Task: estimate the LAK on r2SCAN geometries result for an O atom (bonded to 2 In and 2 Zn; 2.94 Å from the defect) at an O vacancy holding two H (charge 0; as two H on metals; the missing O was bonded to 2 In and 2 Zn; nearest metals Zn at 1.8 Å, In at 2.2 Å, In at 2.4 Å, Zn at 2.6 Å and Ga at 3.3 Å) in amorphous In-Ga-Zn-O (In:Ga:Zn = 1:1:2) (remark: such values missed their lab check; a learned potential made the glass).
Answer: C_Q(¹⁷O) 2.60 MHz

Q: What does hybrid DFT (HSE06) give for interstitial C in monoclinic ZrO₂ (net spin 1 μB at charge +1 and 0 μB at charge 0) (remark: one charge is never the lowest (negative U); the host also self-traps holes; such values missed their lab check)?
A: The emission linewidth at 0 K for hole capture by the 0 charge state is 0.65 eV.

Q: What does binary-encounter-Bethe (BEB) theory on G0W0 levels//ωB97X-D3(BJ) give for gaseous InMe2(dmp) (name: (3-dimethylaminopropyl)dimethylindium (DADI)) (remark: not checked against measurements)?
A: The total electron-impact ionization cross section at 70 eV is 28.7 Å², the total electron-impact ionization cross section at 100 eV is 27.9 Å², the total electron-impact ionization cross section at 200 eV is 22.1 Å², the total electron-impact ionization cross section at 500 eV is 13.1 Å² and the total electron-impact ionization cross section at 1000 eV is 7.95 Å².

Task: estimate the optB88-vdW//rev-vdW-DF2 result for splitting of molecularly adsorbed N₂ into 2 N adatoms on Si/Ti-terminated Ti₅Si₃(0001) (remark: the same calculation in rev-vdW-DF2 missed its lab check; the program warned about an electronic state).
Answer: activation energy (Ea) relative to the adsorbed reactant state 0.65 eV and Ea,app (from the gas-phase reactant) -1.73 eV

Task: estimate the hybrid DFT (HSE06) result for an O atom (bonded to 3 Al at 1.78 to 1.89 Å; 3.0 Å from the defect's centre; 3.1 Å into the amorphous Al2O3 from the interface) at an O vacancy with added 2 H (charge 0; 1.3 Å into the amorphous Al2O3 from the interface) in a stack of amorphous Al2O3 on amorphous SiO2 (remark: one small model of the interface).
Answer: q_IAO(O) in the ground state -0.89 e

Q: What does harmonic transition-state theory on optB88-vdW//rev-vdW-DF2 give for the reaction cyclo[C(CCH2)CCHCHCH]* → cyclo[CCCHCHCH]* + CH2C* on Co/Si-terminated CoSi2(110) (remark: the same calculation in rev-vdW-DF2 missed its lab check on barriers; the surface itself rearranges; the barrier may be too low, as DFT didn't follow the whole path)?
A: The 300 °C reverse rate constant per site at unit coverages, log10(k/s⁻¹) is 1.0.

Q: What does hybrid DFT (HSE06) give for the As-S pair (As(Si)–S(C)) in 4H-SiC (in its lowest form at each charge) (remark: the pair may not be bound; not checked against measurements)?
A: The min eig(Pij), elastic dipole tensor, q = +3, EF − E_VBM = 0 (positive for expansion) is 8.0 eV, the median eigenvalue of Pij for q = +3 and EF = Ev (positive = lattice expansion) is 21.3 eV and the largest principal value of the elastic dipole tensor in charge state +3 with the Fermi level at the VBM (positive for lattice expansion) is 21.7 eV.

Q: What does HSE06 ΔSCF on r2SCAN geometries give for an In atom (with a share of the trapped electrons; neighbours O at 2.13, 2.20, 2.22 and 2.29 Å; nearest metal In at 2.85 Å; 2.49 Å from the defect) at interstitial H (charge -1; as a hydroxyl; nearest metals Zn at 2.5 Å, In at 2.5 Å, Zn at 2.6 Å, In at 2.7 Å and Zn at 2.7 Å) in amorphous indium-zinc oxide (1:3 In:Zn) (remark: not checked against measurements; a learned potential made the glass; it may ionize in a larger cell; metals trap two of the electrons, and in HSE06 such forms are almost never as stable as charge +1; without the cell's charged background, about 0.2 eV higher per unit of positive charge)?
A: The indium 3d core-level binding energy minus its mean value in the film without defects is -0.55 eV.

Task: estimate the PBE0-D3(BJ)//ωB97X-D3(BJ) result for the gas-phase dissociative electron attachment e⁻ + Fe(chd)(CO)3 → Fe(chd)(CO)2⁻ + CO (chd: 1,3-cyclohexadiene) (remark: not checked against measurements; the double hybrid and the other functionals disagree).
Answer: thermochemical threshold at 0 K 0.30 eV

Q: What does DFT (r2SCAN) give for an O atom (bonded to 1 In and 3 Zn; to 2 In and 2 Zn without the defect; 2.72 Å from the defect) at interstitial H (charge -1; as H on metal; nearest metals In at 1.8 Å, In at 1.9 Å, Zn at 2.8 Å, Ga at 2.9 Å and Zn at 3.2 Å) in amorphous In-Ga-Zn-O (In:Ga:Zn = 5:1:3) (remark: not checked against measurements; a learned potential made the glass; usually not the lowest form at this charge; without the cell's charged background, about 0.2 eV higher per unit of positive charge; with the core hole its sign may differ)?
A: The initial-state ΔBE(O 1s) vs. the O mean in the defect-free film is -0.14 eV and the initial-state contribution to the O 1s binding energy shift, referenced to the same atom with no defect present is 0.17 eV.

Task: estimate the rev-vdW-DF2 result for an ordered monolayer of the alcohol C4H10O (R-OH → RO* + H*, R = butyl, H* on a surface anion) on bare RuO2(110) (2.55 molecules per nm², 1 per cell) (remark: this kind of calculation missed its lab check; r2SCAN+rVV10's magnetism here may be an artefact; such changes were mostly too negative; without spin, though the layer may be magnetic).
Answer: ΔWF upon coating -0.97 eV

Task: estimate the PBEsol on r2SCAN+rVV10 geometries result for anatase TiO₂ (101) (bulk I41/amd, free-standing slab, 6 cation layers) (2×1 cell, bare, doped with 2 In for Ti and 1 O vacancy per 39 Å² cell, dopants in the outermost cation layer) (remark: not checked against measurements).
Answer: solution energy (taking up bixbyite In2O3 and giving off rutile TiO2) 1.162 eV per In and doping-induced change in the vacuum level difference (dopant-side surface minus opposite surface) -0.56 eV

Q: What does HISS give for H_i point defect near the interface of a-La₂O₃ on a-SiO₂ (5.5 Å into the amorphous La2O3 from interface 1, bonded to 1 La + 1 O at charge +2, bonded to 4 La at charge -1, Fermi level at the VBM of amorphous La2O3, against H2 molecules) (remark: one site in one model; includes a wider rearrangement of the stack; not converged with the cell's size; its depth differs with its charge; not checked against measurements)?
A: The ΔHf (q = +1) is -3.97 eV.

Q: What does rev-vdW-DF2 give for conversion of surface-bound cyclo[C(CHCH₂)CH(O)CHCHCH] to cyclo[C(CHCH)CH(O)CHCHCH] by O adatoms, with OH* as co-product, on Rh(100)?
A: The transition-state C–H bond length for the bond being broken is 1.46 Å, the d(H–O) at the transition state for the incipient bond is 1.17 Å, the imaginary frequency of the transition state (magnitude, rigid slab) is 1236 cm⁻¹, the net Bader charge of the adsorbate at the transition state is -1.34 e and the zero-point vibrational energy correction to the forward reaction barrier is -0.21 eV.

Q: What does DFT (r2SCAN) give for one F atom replacing one O atom in a-InGaZnO₄ cooled at a rate of 270 K ps⁻¹ (at an O site originally bonded to Zn at 1.89 Å, Zn at 1.95 Å, Zn at 2.10 Å, In at 2.17 Å) (remark: a learned potential made the glass; not checked against measurements; one site in one model)?
A: The Fermi level, counted upwards from the conduction band minimum, at which the ion takes two electrons and parts into a neutral O vacancy and a distant ion (charge +1) is 0.54 eV.

Q: What does PBEsol on HSE06 geometries give for N on P's site next to O on P's site in zinc-blende InP [F-43m] (charge 0, spin 1/2, about Cs symmetry)?
A: The integrated spin density summed over all In sites is 0.46 electrons, the integrated spin density summed over all N sites is 0.08 electrons, the integrated spin density summed over all O sites is 0.07 electrons and the integrated spin density summed over all P sites is 0.38 electrons.